Q: What does PBEsol on HSE06 geometries give for Al-site B neighboring Al-site B in AlN (charge -1, spin 1/2, about C1 symmetry, nucleus: Al with 4 N at 1.89 to 1.94 Å, 2.47 Å from the atom with the most spin) (remark: this charge is never the stable one)?
A: The ²⁷Al CQ is -1.99 MHz and the Voronoi spin population of the atom is 0.069 electrons.